| Crystal | Space group | Functional | Result |
|---|---|---|---|
| InAgO | Cmme | r2SCAN | density 6.901 g/cm^3; average nearest-neighbor distance 2.151 Å; length of lattice vector a 6.295 Å; cell parameter along the b axis 8.567 Å; c 4.261 Å; average Ag-site bond length (2 nearest neighbors) 2.091 Å |
| LiAuSb | P4/nmm | MACE-MPA-0 (machine-learned potential) | average volume per atom 23.1 Å³/atom |